Calculated properties

compound  case  theory  remark  result
low-density a-InGaZnO4 model with ρ = 5.24 g·cm⁻³  24 In atoms, pristine structure from quench run 3  LAK on r²SCAN geometries  such values missed their lab check, which had only other elements; a learned potential made the glass  mean size of the quadrupole coupling C_Q of ¹¹⁵In (over all) 223 MHz; mean size of the quadrupole coupling C_Q of ¹¹⁵In (over the 15 bonded to 5 O) 241 MHz; mean size of the quadrupole coupling C_Q of ¹¹⁵In (over the 7 bonded to 6 O) 176 MHz
amorphous In-Ga-Zn-O (In:Ga:Zn = 1:1:2)  18 In atoms, pristine structure from quench run 3  r2SCAN meta-GGA  such values missed their lab check, which had only other elements; a learned potential made the glass  mean size of the quadrupole coupling C_Q of ¹¹⁵In (over all) 204 MHz; mean size of the quadrupole coupling C_Q of ¹¹⁵In (over the 11 bonded to 5 O) 216 MHz; mean size of the quadrupole coupling C_Q of ¹¹⁵In (over the 6 bonded to 6 O) 193 MHz
amorphous In-Ga-Zn oxide (In:Ga:Zn = 3:1:1)  42 In atoms, defect-free, quenched sample 1  r2SCAN meta-GGA  such values missed their lab check, which had only other elements; a learned potential made the glass  mean size of the quadrupole coupling C_Q of ¹¹⁵In (over all) 186 MHz; mean size of the quadrupole coupling C_Q of ¹¹⁵In (over the 21 bonded to 5 O) 181 MHz; mean size of the quadrupole coupling C_Q of ¹¹⁵In (over the 20 bonded to 6 O) 184 MHz
amorphous indium zinc oxide with an atomic In:Zn ratio of 1:5  12 In atoms, pristine structure from quench run 1  LAK on r²SCAN geometries  such values missed their lab check, which had only other elements; a learned potential made the glass  mean size of the quadrupole coupling C_Q of ¹¹⁵In (over all) 191 MHz; mean size of the quadrupole coupling C_Q of ¹¹⁵In (over the 8 bonded to 5 O) 204 MHz; mean size of the quadrupole coupling C_Q of ¹¹⁵In (over the 4 bonded to 6 O) 164 MHz
amorphous In-Ga-Zn-O (In:Ga:Zn = 3:1:2)  36 In atoms, pristine structure from quench run 4  r2SCAN meta-GGA  such values missed their lab check, which had only other elements; a learned potential made the glass  mean size of the quadrupole coupling C_Q of ¹¹⁵In (over all) 220 MHz; mean size of the quadrupole coupling C_Q of ¹¹⁵In (over the 16 bonded to 5 O) 243 MHz; mean size of the quadrupole coupling C_Q of ¹¹⁵In (over the 19 bonded to 6 O) 194 MHz
amorphous In-Ga-Zn-O (In:Ga:Zn = 5:1:3)  40 In atoms, pristine structure from quench run 4  LAK on r²SCAN geometries  such values missed their lab check, which had only other elements; a learned potential made the glass  mean size of the quadrupole coupling C_Q of ¹¹⁵In (over all) 205 MHz; mean size of the quadrupole coupling C_Q of ¹¹⁵In (over the 18 bonded to 5 O) 226 MHz; mean size of the quadrupole coupling C_Q of ¹¹⁵In (over the 22 bonded to 6 O) 188 MHz
amorphous In-Ga-Zn-O (In:Ga:Zn = 1:3:2)  12 In atoms, pristine structure from quench run 7  r2SCAN meta-GGA  such values missed their lab check, which had only other elements; a learned potential made the glass  mean size of the quadrupole coupling C_Q of ¹¹⁵In (over all) 217 MHz; mean size of the quadrupole coupling C_Q of ¹¹⁵In (over the 7 bonded to 5 O) 224 MHz; mean size of the quadrupole coupling C_Q of ¹¹⁵In (over the 3 bonded to 6 O) 241 MHz
amorphous In-Ga-Zn-O (In:Ga:Zn = 4:1:1)  defects: none  r2SCAN meta-GGA  such values missed their lab check, which had only other elements; a learned potential made the glass  mean size of the quadrupole coupling C_Q of ¹¹⁵In (mean over 4 quenched samples) 198 MHz; mean size of the quadrupole coupling C_Q of ¹¹⁵In (lowest of 4 quenched samples) 195 MHz; mean size of the quadrupole coupling C_Q of ¹¹⁵In (highest of 4 quenched samples) 208 MHz; scatter (1σ) of the mean size of the quadrupole coupling C_Q of ¹¹⁵In (over 4 quenched samples) 6 MHz
amorphous In-Ga-Zn-O (In:Ga:Zn = 5:1:6)  defects: none  r²SCAN with semicore states  such values missed their lab check, which had only other elements; a learned potential made the glass  mean size of the quadrupole coupling C_Q of ¹¹⁵In (mean over 4 quenched samples) 217 MHz; mean size of the quadrupole coupling C_Q of ¹¹⁵In (lowest of 4 quenched samples) 199 MHz; mean size of the quadrupole coupling C_Q of ¹¹⁵In (highest of 4 quenched samples) 240 MHz; scatter (1σ) of the mean size of the quadrupole coupling C_Q of ¹¹⁵In (over 4 quenched samples) 19 MHz
amorphous In-Ga-Zn-O (In:Ga:Zn = 1:3:6)  7 In atoms, pristine structure from quench run 2  r²SCAN with semicore states  such values missed their lab check, which had only other elements; a learned potential made the glass  mean size of the quadrupole coupling C_Q of ¹¹⁵In (over all) 209 MHz; mean size of the quadrupole coupling C_Q of ¹¹⁵In (over the 3 bonded to 5 O) 219 MHz; mean size of the quadrupole coupling C_Q of ¹¹⁵In (over the 4 bonded to 6 O) 202 MHz
amorphous In-Ga-Zn-O (In:Ga:Zn = 2:2:1)  28 In atoms, pristine structure from quench run 2  r²SCAN with semicore states  such values missed their lab check, which had only other elements; a learned potential made the glass  mean size of the quadrupole coupling C_Q of ¹¹⁵In (over all) 227 MHz; mean size of the quadrupole coupling C_Q of ¹¹⁵In (over the 14 bonded to 5 O) 233 MHz; mean size of the quadrupole coupling C_Q of ¹¹⁵In (over the 11 bonded to 6 O) 207 MHz
amorphous In-Zn oxide (In:Zn = 1:3)  18 In atoms, defect-free, quenched sample 3  HSE06 on r²SCAN geometries  such values missed their lab check, which had only other elements; a learned potential made the glass  mean size of the quadrupole coupling C_Q of ¹¹⁵In (over all) 194 MHz; mean size of the quadrupole coupling C_Q of ¹¹⁵In (over the 10 bonded to 5 O) 191 MHz; mean size of the quadrupole coupling C_Q of ¹¹⁵In (over the 8 bonded to 6 O) 199 MHz
amorphous In-Ga-Zn-O (In:Ga:Zn = 2:1:1)  36 In atoms, pristine structure from quench run 3  r²SCAN with semicore states  such values missed their lab check, which had only other elements; a learned potential made the glass  mean size of the quadrupole coupling C_Q of ¹¹⁵In (over all) 219 MHz; mean size of the quadrupole coupling C_Q of ¹¹⁵In (over the 15 bonded to 5 O) 229 MHz; mean size of the quadrupole coupling C_Q of ¹¹⁵In (over the 20 bonded to 6 O) 207 MHz
amorphous form of In2O3  72 In atoms, pristine structure from quench run 4  r²SCAN with semicore states  such values missed their lab check, which had only other elements; a learned potential made the glass  mean size of the quadrupole coupling C_Q of ¹¹⁵In (over all) 204 MHz; mean size of the quadrupole coupling C_Q of ¹¹⁵In (over the 30 bonded to 5 O) 219 MHz; mean size of the quadrupole coupling C_Q of ¹¹⁵In (over the 40 bonded to 6 O) 196 MHz
amorphous In-Ga-Zn-O (In:Ga:Zn = 3:2:1)  36 In atoms, pristine structure from quench run 1  HSE06 on r²SCAN geometries  such values missed their lab check, which had only other elements; a learned potential made the glass  mean size of the quadrupole coupling C_Q of ¹¹⁵In (over all) 219 MHz; mean size of the quadrupole coupling C_Q of ¹¹⁵In (over the 17 bonded to 5 O) 249 MHz; mean size of the quadrupole coupling C_Q of ¹¹⁵In (over the 19 bonded to 6 O) 193 MHz
amorphous In-Ga-Zn-O (In:Ga:Zn = 4:2:3)  32 In atoms, pristine structure from quench run 3  LAK on r²SCAN geometries  such values missed their lab check, which had only other elements; a learned potential made the glass  mean size of the quadrupole coupling C_Q of ¹¹⁵In (over all) 196 MHz; mean size of the quadrupole coupling C_Q of ¹¹⁵In (over the 3 bonded to 4 O) 267 MHz; mean size of the quadrupole coupling C_Q of ¹¹⁵In (over the 14 bonded to 5 O) 208 MHz; mean size of the quadrupole coupling C_Q of ¹¹⁵In (over the 14 bonded to 6 O) 175 MHz
amorphous indium gallium oxide with an atomic In:Ga ratio of 1:1  36 In atoms, pristine structure from quench run 3  r2SCAN meta-GGA  such values missed their lab check, which had only other elements; a learned potential made the glass  mean size of the quadrupole coupling C_Q of ¹¹⁵In (over all) 212 MHz; mean size of the quadrupole coupling C_Q of ¹¹⁵In (over the 15 bonded to 5 O) 259 MHz; mean size of the quadrupole coupling C_Q of ¹¹⁵In (over the 21 bonded to 6 O) 179 MHz
amorphous In-Ga-Zn-O (In:Ga:Zn = 2:1:2)  defects: none  r2SCAN meta-GGA  such values missed their lab check, which had only other elements; a learned potential made the glass  mean size of the quadrupole coupling C_Q of ¹¹⁵In (mean over 4 quenched samples) 199 MHz; mean size of the quadrupole coupling C_Q of ¹¹⁵In (lowest of 4 quenched samples) 191 MHz; mean size of the quadrupole coupling C_Q of ¹¹⁵In (highest of 4 quenched samples) 208 MHz; scatter (1σ) of the mean size of the quadrupole coupling C_Q of ¹¹⁵In (over 4 quenched samples) 8 MHz
amorphous In-Ga-Zn-O (In:Ga:Zn = 1:2:1)  18 In atoms, pristine structure from quench run 4  LAK on r²SCAN geometries  such values missed their lab check, which had only other elements; a learned potential made the glass  mean size of the quadrupole coupling C_Q of ¹¹⁵In (over all) 193 MHz; mean size of the quadrupole coupling C_Q of ¹¹⁵In (over the 7 bonded to 5 O) 208 MHz; mean size of the quadrupole coupling C_Q of ¹¹⁵In (over the 11 bonded to 6 O) 183 MHz
amorphous In-Ga-Zn-O (In:Ga:Zn = 1:1:4)  defects: none  HSE06 on r²SCAN geometries  such values missed their lab check, which had only other elements; a learned potential made the glass  mean size of the quadrupole coupling C_Q of ¹¹⁵In (mean over 4 quenched samples) 211 MHz; mean size of the quadrupole coupling C_Q of ¹¹⁵In (lowest of 4 quenched samples) 199 MHz; mean size of the quadrupole coupling C_Q of ¹¹⁵In (highest of 4 quenched samples) 226 MHz; scatter (1σ) of the mean size of the quadrupole coupling C_Q of ¹¹⁵In (over 4 quenched samples) 12 MHz
amorphous In-Ga-Zn-O (In:Ga:Zn = 1:4:1)  12 In atoms, pristine structure from quench run 1  HSE06 on r²SCAN geometries  such values missed their lab check, which had only other elements; a learned potential made the glass  mean size of the quadrupole coupling C_Q of ¹¹⁵In (over all) 233 MHz; mean size of the quadrupole coupling C_Q of ¹¹⁵In (over the 7 bonded to 5 O) 239 MHz; mean size of the quadrupole coupling C_Q of ¹¹⁵In (over the 5 bonded to 6 O) 225 MHz